Relaxed structures from a DFT study of these cases:
- an O vacancy with added H near the interface of SiO2 on the polar faces of 4H-SiC
- an O vacancy near the interface of SiO2 on the polar faces of 4H-SiC

They can include metastable forms and reference structures, such as a clean host or a free molecule. Learned potentials proposed many of the starting structures, and made any amorphous part.

A periodic cell (C91H9O62Si120, net moment 1 μB), relaxed in HSE06:
282
Lattice="11.0972 0 0 -0.4268 11.089 0 -0.8096 0.6209 25.9901" pbc="T T T"
C 4.052 4.636 0.517
C 3.164 7.628 0.64
C 7.961 1.048 0.74
C 4.926 1.64 0.662
C 0.964 5.303 0.734
C 6.149 6.863 0.712
C 8.264 9.034 0.702
C 10.846 0.114 0.78
C 1.882 2.382 0.774
C 10.011 3.055 0.805
C 7.029 3.892 0.787
C 9.177 6.069 0.823
C 0.177 8.291 0.816
C 5.303 9.82 0.79
C 2.313 10.561 0.773
Si 3.621 2.9 1.249
Si 2.747 5.854 1.183
Si 5.731 5.129 1.302
Si 4.872 8.088 1.342
Si 7.031 10.328 1.283
Si 1.455 0.662 1.393
Si 6.593 2.177 1.358
Si 0.604 3.581 1.398
Si 8.733 4.32 1.405
Si -0.231 6.586 1.449
Si 7.847 7.324 1.356
Si 1.89 8.82 1.356
Si 9.975 9.5 1.384
Si 4.03 11.045 1.371
Si 9.63 1.366 1.51
C 2.749 5.842 3.132
C 6.593 2.149 3.242
C 3.619 2.898 3.171
C 5.726 5.11 3.201
C 7.873 7.319 3.238
C 4.876 8.072 3.223
C 1.904 8.804 3.24
C 7.033 10.312 3.198
C 4.034 11.035 3.248
C 1.468 0.666 3.269
C 9.601 1.387 3.342
C 0.619 3.608 3.272
C 8.734 4.355 3.273
C -0.222 6.57 3.298
C 9.997 9.519 3.264
Si 5.309 3.385 3.847
Si 2.341 4.125 3.828
Si 4.447 6.34 3.827
Si 6.591 8.57 3.84
Si 6.17 0.427 3.866
Si 3.184 1.177 3.862
Si 0.211 1.894 3.927
Si 8.297 2.631 3.896
Si 10.444 4.842 3.898
Si 7.436 5.593 3.858
Si 1.497 7.07 3.857
Si 9.58 7.802 3.892
Si 3.606 9.306 3.87
Si 0.617 10.024 3.885
Si 8.725 10.748 3.904
C 5.315 3.377 5.745
C 2.347 4.122 5.736
C 7.444 5.592 5.746
C 4.456 6.34 5.729
C 1.497 7.069 5.749
C 6.592 8.562 5.736
C 6.172 0.413 5.755
C 3.187 1.169 5.762
C 0.204 1.893 5.798
C 8.299 2.627 5.773
C 10.445 4.845 5.773
C 9.587 7.803 5.771
C 3.61 9.3 5.761
C 0.624 10.025 5.776
C 8.726 10.75 5.781
Si 1.485 0.664 6.404
Si 9.582 1.39 6.385
Si 6.588 2.133 6.378
Si 3.616 2.889 6.388
Si 0.644 3.625 6.381
Si 8.73 4.357 6.372
Si 5.732 5.107 6.36
Si 2.766 5.84 6.384
Si -0.213 6.574 6.371
Si 7.867 7.323 6.361
Si 4.888 8.063 6.371
Si 1.911 8.794 6.39
Si 10.014 9.527 6.398
Si 7.018 10.273 6.396
Si 4.04 11.022 6.391
C 8.736 4.352 8.247
C 5.731 5.107 8.241
C -0.205 6.577 8.244
C 7.867 7.326 8.233
C 1.486 0.665 8.291
C 9.583 1.385 8.254
C 6.586 2.121 8.257
C 3.62 2.88 8.284
C 0.652 3.623 8.256
C 2.766 5.837 8.279
C 4.893 8.058 8.263
C 1.914 8.792 8.278
C 10.019 9.53 8.279
C 7.02 10.274 8.284
C 4.041 11.016 8.285
Si 10.047 3.1 8.845
Si 6.997 3.853 8.832
Si 9.17 6.109 8.821
Si 7.881 0.913 8.911
Si 4.888 1.646 8.939
Si 1.916 2.396 8.923
Si 4.04 4.603 8.916
Si 1.06 5.341 8.909
Si 6.17 6.825 8.887
Si 3.196 7.56 8.915
Si 0.206 8.295 8.898
Si 8.305 9.038 8.896
Si 5.314 9.778 8.919
Si 2.339 10.517 8.915
Si -0.657 11.261 8.905
C 10.061 3.086 10.703
C 6.991 3.841 10.68
C 9.172 6.112 10.666
C 7.887 0.915 10.816
C 1.916 2.402 10.825
C 4.047 4.601 10.821
C 1.061 5.335 10.814
C 6.174 6.822 10.782
C 3.203 7.56 10.819
C 0.206 8.287 10.785
C 8.309 9.033 10.783
C 5.317 9.775 10.821
C 2.338 10.517 10.802
C -0.658 11.267 10.793
C 4.888 1.643 10.864
Si 8.741 4.346 11.086
Si 1.482 0.668 11.404
Si 9.596 1.417 11.445
Si 6.614 2.157 11.443
Si 5.78 5.084 11.388
Si -0.248 6.552 11.391
Si 7.893 7.289 11.381
Si 1.907 8.791 11.416
Si 10.025 9.533 11.387
Si 7.035 10.266 11.419
Si 3.609 2.893 11.497
Si 0.612 3.614 11.45
Si 2.774 5.835 11.45
Si 4.91 8.051 11.463
Si 4.033 10.99 11.481
C 8.749 4.328 12.809
C 1.489 0.669 13.261
C 5.828 5.067 13.27
C -0.274 6.52 13.29
C 7.914 7.255 13.273
C 1.891 8.788 13.29
C 10.032 9.546 13.253
C 7.044 10.257 13.292
C 9.593 1.442 13.416
C 6.631 2.168 13.37
C 0.572 3.617 13.399
C 2.794 5.849 13.352
C 4.931 8.041 13.406
C 4.037 10.972 13.409
C 3.59 2.913 13.455
Si 10.204 4.781 13.836
Si 7.649 5.424 13.786
Si 9.608 7.803 13.836
Si 6.21 0.406 13.936
Si 8.366 2.869 13.862
Si 4.565 6.282 13.925
Si 1.432 7.062 13.888
Si 6.68 8.514 13.947
Si 0.63 10.038 13.879
Si 8.743 10.761 13.91
Si 3.173 1.14 13.96
Si 0.233 1.865 13.981
Si 5.356 3.399 13.958
Si 2.252 4.188 14.034
Si 3.568 9.203 14.033
C 8.73 4.392 15.125
H 1.269 7.134 15.334
O 9.554 7.933 15.466
O 0.681 10.216 15.522
O 8.757 10.501 15.539
O 5.83 11.448 15.54
O 2.959 1.032 15.594
O 0.426 1.658 15.642
O 5.493 3.595 15.595
O 1.988 4.48 15.647
O 4.789 6.126 15.553
O 7.011 8.549 15.575
O 3.332 8.927 15.65
Si 8.503 8.997 16.11
Si 1.526 0.55 16.211
H 8.715 4.432 16.211
Si 5.163 4.875 16.531
H 10.283 1.783 17.037
Si 6.188 0.667 17.117
Si 2.386 5.126 17.087
O 2.427 6.742 17.091
Si 3.066 8.236 17.109
H 4.837 1.107 17.43
O 7.272 1.827 17.428
O 3.854 4.555 17.415
O 6.246 5.247 17.665
O 8.769 8.951 17.677
O 4.521 8.168 17.795
O 1.214 11.507 17.813
O 9.886 1.552 17.883
O 6.117 10.348 17.862
O 2.069 9.103 18.047
O 1.469 4.579 18.305
Si 8.511 2.187 18.398
O 8.669 3.805 18.543
Si 5.594 9.025 18.629
O 8.99 6.497 18.704
Si 8.41 7.996 18.922
Si 1.477 10.331 18.925
O 6.796 8.023 19.015
Si 5.854 5.12 19.268
O 2.951 2.667 19.462
O 5.447 3.581 19.54
Si 8.673 5.114 19.496
Si 1.803 3.775 19.678
H 4.811 6.05 19.691
O 0.076 10.045 19.67
O 8.165 1.495 19.813
O 5.029 1.078 19.912
O 4.891 9.502 19.994
O 7.204 5.337 20.132
O 2.529 10.655 20.132
Si 4.406 2.554 20.197
O 0.446 3.076 20.202
O 9.039 8.636 20.251
Si 4.096 10.771 20.558
O 9.726 4.904 20.694
Si 10.081 9.727 20.817
O 2.356 4.762 20.869
Si 8.672 1.204 21.301
Si -0.566 3.656 21.332
O 9.245 11.018 21.317
O 9.515 2.503 21.782
O 1.02 6.762 21.791
O -0.277 9.06 22.094
O 4.505 10.838 22.123
O 7.346 0.995 22.228
Si 1.611 5.312 22.201
O 0.38 4.273 22.516
Si 0.159 7.688 22.794
Si 5.616 11.569 23.058
O 9.946 6.827 23.244
O 2.516 5.538 23.523
O 5.229 1.58 23.888
O 8.833 4.466 24.129
O 1.116 7.963 24.075
O 4.075 3.706 24.232
O 6.135 10.621 24.243
O 9.776 2.043 24.349
O 5.064 5.992 24.328
O 3.924 8.183 24.284
O 6.67 8.239 24.305
O 2.614 1.587 24.386
O 2.395 10.129 24.355
O 8.688 10.399 24.353
O -0.007 11.235 24.359
Si 9.583 5.886 24.498
Si 3.66 5.185 24.62
Si 4.06 2.215 24.772
Si 5.308 7.514 24.837
Si 2.434 8.575 24.785
Si 7.295 9.679 24.835
Si 1.494 11.323 24.922
Si 9.628 11.633 24.91
Si 8.804 3.126 25.072
O -0.103 5.677 25.312
O 7.461 2.134 25.355
O 8.54 6.759 25.383
H 0.992 3.011 25.67
H 6.252 4.502 25.684
H -0.649 8.864 25.713
H 4.465 10.453 25.688

A periodic cell (C91H9O62Si120, charge -1), relaxed in HSE06:
282
Lattice="11.0972 0 0 -0.4268 11.089 0 -0.8096 0.6209 25.9901" pbc="T T T"
C 4.047 4.644 0.519
C 3.16 7.635 0.643
C 7.956 1.055 0.741
C 4.914 1.647 0.672
C 0.96 5.31 0.735
C 6.142 6.871 0.714
C 8.257 9.043 0.697
C 10.841 0.121 0.782
C 1.876 2.39 0.779
C 10.006 3.061 0.808
C 7.023 3.897 0.788
C 9.173 6.075 0.822
C 0.171 8.297 0.819
C 5.298 9.828 0.789
C 2.308 10.567 0.777
Si 3.617 2.908 1.249
Si 2.744 5.861 1.181
Si 5.724 5.136 1.298
Si 7.841 7.332 1.349
Si 4.867 8.096 1.339
Si 7.026 10.335 1.278
Si 1.45 0.668 1.393
Si 6.583 2.181 1.355
Si 0.598 3.588 1.398
Si 8.727 4.325 1.401
Si -0.236 6.592 1.447
Si 1.885 8.826 1.355
Si 9.967 9.507 1.379
Si 4.025 11.053 1.371
Si 9.625 1.372 1.509
C 2.744 5.848 3.134
C 6.589 2.155 3.243
C 3.613 2.904 3.176
C 5.722 5.115 3.201
C 7.87 7.325 3.236
C 4.872 8.078 3.224
C 1.899 8.809 3.242
C 7.029 10.317 3.198
C 1.463 0.672 3.272
C 9.597 1.392 3.343
C 0.614 3.614 3.275
C 8.729 4.36 3.272
C -0.226 6.575 3.3
C 9.992 9.524 3.264
C 4.029 11.039 3.251
Si 5.305 3.39 3.847
Si 2.337 4.13 3.829
Si 4.443 6.345 3.826
Si 6.587 8.576 3.837
Si 6.166 0.432 3.865
Si 3.18 1.183 3.863
Si 0.206 1.899 3.928
Si 8.293 2.636 3.895
Si 10.44 4.847 3.897
Si 7.431 5.599 3.855
Si 1.493 7.075 3.857
Si 9.575 7.807 3.89
Si 3.602 9.311 3.87
Si 0.612 10.029 3.884
Si 8.72 10.753 3.902
C 5.311 3.381 5.746
C 2.343 4.126 5.738
C 7.44 5.596 5.745
C 4.452 6.344 5.729
C 6.588 8.566 5.736
C 6.168 0.416 5.755
C 3.183 1.173 5.763
C 0.2 1.897 5.799
C 8.295 2.631 5.773
C 10.441 4.849 5.773
C 1.493 7.073 5.75
C 9.583 7.807 5.771
C 3.606 9.304 5.763
C 0.62 10.029 5.776
C 8.722 10.754 5.781
Si 1.482 0.667 6.405
Si 9.578 1.394 6.386
Si 6.584 2.137 6.378
Si 3.612 2.892 6.389
Si 0.64 3.629 6.383
Si 8.726 4.361 6.372
Si 5.728 5.111 6.36
Si 2.762 5.844 6.385
Si -0.216 6.578 6.371
Si 7.863 7.327 6.361
Si 4.884 8.066 6.371
Si 1.907 8.798 6.391
Si 10.01 9.531 6.398
Si 7.014 10.277 6.396
Si 4.036 11.026 6.392
C 8.733 4.354 8.246
C 5.728 5.11 8.241
C -0.208 6.579 8.243
C 7.864 7.329 8.233
C 1.483 0.667 8.291
C 9.58 1.388 8.254
C 6.582 2.123 8.257
C 3.617 2.883 8.284
C 0.648 3.626 8.257
C 2.763 5.84 8.279
C 4.889 8.061 8.263
C 1.911 8.795 8.278
C 10.016 9.533 8.278
C 7.017 10.277 8.284
C 4.038 11.019 8.285
Si 10.044 3.102 8.847
Si 6.994 3.855 8.833
Si 9.166 6.111 8.822
Si 7.878 0.915 8.913
Si 4.885 1.648 8.942
Si 1.914 2.399 8.925
Si 4.037 4.605 8.919
Si 1.057 5.344 8.911
Si 6.167 6.828 8.888
Si 3.193 7.563 8.918
Si 0.203 8.297 8.9
Si 8.302 9.041 8.897
Si 5.311 9.78 8.922
Si 2.337 10.52 8.917
Si -0.66 11.263 8.906
C 10.059 3.086 10.702
C 6.989 3.841 10.679
C 9.17 6.113 10.665
C 7.884 0.916 10.816
C 1.914 2.404 10.825
C 4.044 4.603 10.82
C 1.059 5.336 10.815
C 6.172 6.823 10.78
C 3.2 7.561 10.819
C 0.203 8.288 10.785
C 8.306 9.034 10.783
C 5.315 9.776 10.821
C 2.336 10.518 10.802
C -0.661 11.268 10.793
C 4.885 1.644 10.866
Si 8.738 4.347 11.088
Si 1.48 0.669 11.406
Si 9.593 1.419 11.45
Si 6.612 2.157 11.448
Si 5.778 5.085 11.389
Si -0.25 6.553 11.395
Si 7.89 7.29 11.383
Si 1.905 8.793 11.42
Si 10.023 9.534 11.389
Si 7.033 10.267 11.423
Si 3.606 2.895 11.503
Si 0.609 3.615 11.455
Si 2.772 5.837 11.457
Si 4.908 8.052 11.467
Si 4.031 10.991 11.487
C 8.747 4.327 12.808
C 1.487 0.67 13.257
C 5.827 5.067 13.262
C -0.276 6.521 13.29
C 7.912 7.255 13.271
C 1.888 8.788 13.289
C 10.03 9.546 13.251
C 7.042 10.258 13.292
C 9.591 1.442 13.417
C 6.629 2.166 13.37
C 0.57 3.617 13.398
C 2.794 5.849 13.355
C 4.929 8.042 13.403
C 4.035 10.97 13.411
C 3.588 2.913 13.457
Si 10.201 4.78 13.839
Si 7.646 5.423 13.787
Si 9.605 7.804 13.839
Si 8.362 2.869 13.866
Si 4.569 6.282 13.932
Si 1.43 7.062 13.893
Si 6.678 8.515 13.949
Si 0.628 10.04 13.881
Si 8.74 10.76 13.915
Si 6.207 0.405 13.952
Si 3.171 1.139 13.964
Si 0.233 1.864 13.985
Si 5.356 3.401 13.963
Si 2.249 4.189 14.046
Si 3.565 9.199 14.043
C 8.727 4.393 15.125
H 1.264 7.134 15.338
O 4.815 6.13 15.547
O 9.55 7.934 15.464
O 0.676 10.219 15.519
O 8.757 10.496 15.537
O 5.833 11.437 15.547
O 2.954 1.027 15.59
O 0.43 1.658 15.639
O 5.51 3.602 15.586
O 1.972 4.478 15.648
O 7.011 8.546 15.57
O 3.322 8.909 15.649
Si 8.498 8.996 16.119
Si 1.525 0.548 16.223
H 8.708 4.433 16.21
Si 5.184 4.878 16.541
Si 6.156 0.662 17.141
H 10.295 1.809 17.064
Si 2.386 5.105 17.107
O 2.411 6.728 17.083
Si 3.058 8.218 17.121
H 4.802 1.116 17.388
O 7.274 1.798 17.418
O 3.863 4.554 17.385
O 6.269 5.252 17.659
O 8.767 8.945 17.68
O 4.517 8.141 17.788
O 1.209 11.5 17.816
O 9.873 1.528 17.882
O 6.084 10.324 17.853
O 2.06 9.1 18.038
O 1.494 4.536 18.319
Si 8.499 2.181 18.393
O 8.688 3.799 18.499
Si 5.574 9.007 18.643
O 8.996 6.495 18.693
Si 8.402 7.985 18.926
Si 1.487 10.33 18.939
O 6.794 8.02 19.014
Si 5.875 5.006 19.272
O 5.518 3.47 19.437
O 3.063 2.673 19.503
Si 8.689 5.096 19.474
Si 1.9 3.721 19.695
H 4.84 5.948 19.702
O 0.07 10.04 19.663
O 5.063 1.03 19.811
O 8.172 1.506 19.817
O 4.86 9.457 20.003
O 7.232 5.303 20.124
O 2.526 10.626 20.146
O 0.516 3.039 20.22
O 9.039 8.63 20.252
Si 4.525 2.546 20.448
Si 4.116 10.794 20.52
O 9.772 4.88 20.644
Si 10.075 9.732 20.81
O 2.352 4.806 20.854
Si 8.677 1.221 21.304
Si -0.518 3.642 21.304
O 9.236 11.018 21.316
O 9.549 2.505 21.778
O 1.031 6.784 21.806
O -0.288 9.072 22.099
O 4.526 10.827 22.101
Si 1.62 5.32 22.184
O 7.37 1.025 22.256
O 0.382 4.292 22.512
Si 0.158 7.702 22.792
Si 5.602 11.596 23.026
O 9.946 6.837 23.247
O 2.511 5.542 23.53
O 5.228 1.526 23.973
O 8.829 4.474 24.137
O 1.101 7.984 24.089
O 6.142 10.616 24.203
O 4.099 3.713 24.264
O 5.063 6 24.336
O 3.918 8.19 24.29
O 6.674 8.234 24.317
O 2.59 1.611 24.405
O 9.781 2.05 24.355
O 2.4 10.144 24.366
O 8.695 10.397 24.362
O -0.01 11.234 24.366
Si 9.587 5.89 24.493
Si 3.659 5.188 24.61
Si 4.051 2.217 24.772
Si 5.303 7.521 24.835
Si 2.429 8.586 24.782
Si 7.286 9.691 24.818
Si 1.491 11.335 24.922
Si 9.625 11.637 24.908
Si 8.803 3.131 25.069
O -0.103 5.675 25.315
O 7.466 2.138 25.36
O 8.551 6.767 25.386
H 0.989 3.019 25.675
H 6.243 4.506 25.684
H -0.652 8.869 25.715
H 4.466 10.468 25.686

A periodic cell (C91H9O62Si120, charge -1), relaxed in HSE06:
282
Lattice="11.0972 0 0 -0.4268 11.089 0 -0.8096 0.6209 25.9901" pbc="T T T"
C 4.054 4.639 0.513
C 3.164 7.63 0.635
C 7.958 1.052 0.738
C 4.925 1.641 0.657
C 0.963 5.306 0.73
C 6.147 6.868 0.709
C 8.258 9.044 0.691
C 10.844 0.119 0.779
C 1.879 2.388 0.767
C 10.006 3.062 0.804
C 7.026 3.897 0.784
C 9.176 6.075 0.813
C 0.174 8.296 0.807
C 5.3 9.825 0.782
C 2.311 10.565 0.764
Si 3.619 2.904 1.246
Si 2.745 5.857 1.182
Si 5.73 5.135 1.304
Si 4.87 8.094 1.341
Si 7.026 10.335 1.283
Si 1.454 0.668 1.391
Si 6.591 2.182 1.358
Si 0.601 3.586 1.399
Si 8.729 4.329 1.404
Si -0.233 6.59 1.444
Si 7.845 7.332 1.351
Si 1.887 8.824 1.351
Si 9.97 9.505 1.381
Si 4.028 11.048 1.369
Si 9.626 1.372 1.511
C 2.744 5.849 3.126
C 6.588 2.158 3.237
C 3.613 2.906 3.163
C 5.721 5.119 3.196
C 7.869 7.327 3.229
C 4.871 8.08 3.217
C 1.899 8.811 3.232
C 7.028 10.32 3.192
C 4.029 11.042 3.24
C 1.463 0.674 3.263
C 9.596 1.395 3.337
C 0.614 3.616 3.268
C 8.729 4.364 3.267
C -0.227 6.578 3.291
C 9.991 9.526 3.256
Si 5.302 3.395 3.845
Si 2.335 4.132 3.829
Si 4.441 6.349 3.828
Si 6.585 8.578 3.838
Si 6.164 0.436 3.865
Si 3.181 1.186 3.859
Si 0.205 1.902 3.927
Si 8.292 2.64 3.896
Si 10.439 4.85 3.899
Si 7.431 5.602 3.857
Si 1.491 7.078 3.857
Si 9.575 7.81 3.891
Si 3.6 9.314 3.87
Si 0.612 10.032 3.882
Si 8.72 10.756 3.903
C 6.164 0.424 5.747
C 5.304 3.391 5.735
C 2.337 4.133 5.732
C 7.435 5.601 5.739
C 4.446 6.351 5.725
C 1.488 7.08 5.745
C 6.584 8.572 5.729
C 3.183 1.182 5.751
C 0.197 1.904 5.791
C 8.29 2.639 5.765
C 10.437 4.855 5.769
C 9.579 7.813 5.764
C 3.602 9.312 5.756
C 0.617 10.036 5.767
C 8.719 10.76 5.773
Si 1.482 0.677 6.398
Si 9.573 1.402 6.387
Si 6.576 2.148 6.372
Si 3.607 2.901 6.389
Si 0.634 3.635 6.387
Si 8.721 4.367 6.376
Si 5.722 5.119 6.361
Si 2.756 5.851 6.387
Si -0.222 6.585 6.374
Si 7.858 7.332 6.359
Si 4.879 8.075 6.373
Si 1.902 8.807 6.392
Si 10.006 9.538 6.398
Si 7.009 10.284 6.396
Si 4.033 11.035 6.393
C 9.571 1.397 8.246
C 6.568 2.142 8.238
C 8.724 4.364 8.243
C 5.719 5.121 8.237
C -0.217 6.589 8.24
C 7.856 7.337 8.222
C 1.485 0.682 8.271
C 3.608 2.896 8.281
C 0.638 3.636 8.255
C 2.751 5.85 8.278
C 4.881 8.072 8.259
C 1.903 8.808 8.274
C 10.01 9.543 8.268
C 7.008 10.287 8.273
C 4.032 11.031 8.28
Si 6.986 3.866 8.835
Si 9.157 6.12 8.824
Si 7.859 0.933 8.903
Si 4.878 1.662 8.94
Si 1.903 2.409 8.925
Si 10.032 3.108 8.862
Si 4.027 4.618 8.918
Si 1.042 5.353 8.917
Si 6.16 6.841 8.886
Si 3.182 7.576 8.917
Si 0.193 8.309 8.907
Si 8.294 9.051 8.892
Si 5.306 9.793 8.928
Si 2.33 10.534 8.917
Si -0.656 11.278 8.894
C 10.035 3.074 10.706
C 6.975 3.86 10.683
C 9.158 6.12 10.666
C 7.828 0.954 10.774
C 1.902 2.422 10.828
C 4.032 4.619 10.821
C 1.039 5.347 10.822
C 6.162 6.837 10.778
C 3.186 7.574 10.815
C 0.186 8.307 10.781
C 8.296 9.03 10.761
C 5.317 9.791 10.814
C 2.333 10.534 10.804
C -0.625 11.289 10.75
C 4.868 1.662 10.865
Si 8.737 4.344 11.09
Si 1.472 0.685 11.403
Si 6.596 2.174 11.44
Si 5.767 5.103 11.386
Si 2.752 5.851 11.448
Si -0.267 6.581 11.394
Si 7.884 7.308 11.371
Si 4.9 8.075 11.45
Si 1.885 8.809 11.411
Si 9.981 9.601 11.394
Si 7.083 10.306 11.441
Si 9.55 1.317 11.479
Si 3.591 2.91 11.497
Si 0.574 3.615 11.453
Si 4.034 10.999 11.476
C 8.73 4.362 12.815
C 1.469 0.691 13.271
C 5.812 5.087 13.268
C -0.299 6.551 13.306
C 7.902 7.284 13.268
C 1.884 8.805 13.289
C 10.068 9.537 13.264
C 6.96 10.237 13.336
Si 8.723 10.826 13.301
C 6.617 2.178 13.386
C 0.557 3.641 13.411
C 2.772 5.865 13.355
C 4.906 8.045 13.389
C 4.019 10.988 13.413
C 9.583 1.543 13.464
C 3.577 2.931 13.461
Si 10.184 4.81 13.842
Si 7.633 5.461 13.784
Si 9.589 7.855 13.84
Si 8.355 2.911 13.877
Si 4.541 6.296 13.912
Si 1.411 7.086 13.887
Si 6.643 8.505 13.944
Si 0.622 10.051 13.884
Si 6.181 0.41 13.957
Si 3.158 1.155 13.959
Si 0.209 1.893 14.004
Si 5.347 3.416 13.959
Si 2.235 4.204 14.03
Si 3.56 9.215 14.022
C 8.698 4.452 15.135
H 1.26 7.158 15.336
O 9.513 8.105 15.46
O 0.666 10.221 15.533
O 2.968 1.033 15.6
O 5.495 3.632 15.596
O 4.766 6.154 15.55
O 6.926 8.423 15.59
O 3.34 8.928 15.647
O 5.752 11.443 15.594
O 0.439 1.667 15.671
O 1.986 4.481 15.658
Si 1.537 0.546 16.209
H 8.678 4.504 16.22
Si 8.357 8.925 16.221
O 8.215 10.559 16.153
Si 5.167 4.913 16.519
Si 6.833 11.218 16.756
H 10.491 1.802 17.138
Si 2.378 5.134 17.088
O 2.421 6.746 17.088
Si 3.088 8.227 17.096
O 7.581 1.594 17.349
O 3.858 4.58 17.418
H 4.561 2.033 17.505
O 6.238 5.255 17.68
O 8.73 8.679 17.749
O 4.545 8.125 17.785
O 1.234 11.479 17.814
O 6.241 10.202 17.87
O 10.14 1.605 18.019
O 2.1 9.082 18.055
O 1.489 4.591 18.33
Si 8.678 2.101 18.426
O 8.647 3.713 18.575
Si 5.613 8.938 18.663
O 8.959 6.346 18.836
Si 4.456 2.298 18.933
Si 1.466 10.294 18.916
Si 8.37 7.831 19.042
O 6.756 7.906 19.165
Si 5.812 5.028 19.271
O 2.917 2.583 19.366
O 5.384 3.491 19.474
Si 8.622 4.964 19.595
O 0.051 9.974 19.632
O 5.008 1.001 19.717
Si 1.846 3.729 19.667
H 4.783 5.957 19.725
O 8.252 1.403 19.815
O 4.863 9.479 19.974
O 2.492 10.636 20.142
O 0.485 3.048 20.208
O 7.139 5.169 20.194
O 9.056 8.51 20.324
Si 4.077 10.783 20.484
O 9.666 4.755 20.797
Si -0.996 9.632 20.816
O 2.416 4.673 20.885
Si 8.719 1.112 21.317
O 9.24 10.893 21.339
Si -0.517 3.558 21.372
O 9.624 2.355 21.815
O 1.037 6.678 21.775
O 4.508 10.921 22.039
O -0.196 9.006 22.075
O 7.375 0.977 22.223
Si 1.654 5.239 22.196
O 0.431 4.198 22.538
Si 0.202 7.626 22.779
Si 5.616 11.578 23.021
O 9.968 6.802 23.231
O 2.538 5.511 23.521
O 5.237 1.577 23.875
O 8.832 4.463 24.122
O 1.153 7.908 24.061
O 4.103 3.701 24.236
O 6.113 10.597 24.194
O 5.072 5.995 24.327
O 3.936 8.192 24.28
O 6.68 8.235 24.305
O 2.374 10.117 24.341
O 8.674 10.421 24.347
O 2.626 1.578 24.376
O 9.784 2.056 24.365
O -0.011 11.243 24.354
Si 9.588 5.879 24.494
Si 3.677 5.177 24.625
Si 4.072 2.208 24.769
Si 5.314 7.516 24.837
Si 2.442 8.566 24.781
Si 7.285 9.69 24.822
Si 1.492 11.322 24.916
Si 9.626 11.642 24.914
Si 8.8 3.132 25.077
O -0.101 5.671 25.309
O 7.458 2.137 25.35
O 8.548 6.759 25.372
H 0.987 3.018 25.664
H 6.25 4.509 25.681
H -0.653 8.869 25.703
H 4.465 10.457 25.68
